Calculated properties

Q: What does MACE-MPA-0 (machine-learned potential) give for the (100) face of PtNiSi2 [Pmn2_1] (film thickness 3.5 Å)?
A: The surface energy per unit area is 1.35 J/m^2.

Task: estimate the PBE result for the (110) face of BNbO4 [I4_1/amd] (film thickness 8.7 Å) (remark: doubtful: it includes the strain energy of another functional's geometry).
Answer: surface energy per unit area 1.12 J/m^2

Q: What does SevenNet-0 (machine-learned potential) give for La3Ti2AlO9 [P-3m1] (remark: doubtful: the cell and its end members may not have kept one structure)?
A: The enthalpy of mixing ΔH_mix from the Pm-3m end members LaAlO3 and LaTiO3 is 10.54 meV/atom.

Task: estimate the LDA result for the (100) face of CuH2 [P4_2/mnm] (film thickness 12.5 Å).
Answer: electron work function 5.35 eV